Crystal & System & Method & Remark & net N GPC at 100 °C [atoms/nm²] & net Ti GPC at 100 °C [atoms/nm²] & net N GPC at 200 °C [atoms/nm²] & net Ti GPC at 200 °C [atoms/nm²] & net N GPC at 300 °C [atoms/nm²] & net Ti GPC at 300 °C [atoms/nm²] \\
\hline
TiCl4/(CH3)2NNH2 thermal ALD of TiN (TiCl4 dosed first) on N/Ti-terminated TiN(100) & doses: 10 Pa for 2 s then 100 Pa for 10 s, with 5 s purges & a mean-field microkinetic model on r²SCAN+rVV10//rev-vdW-DF2 (worse than guessing on published processes) & this model missed its lab check; the model lacks some of a nitride's states, so a lack of growth may be false; no growth of TiN; that may be false, as this functional puts deposition too far uphill & 0.00 & 0.00 & 0.00 & 0.00 & 0.00 & 0.00 \\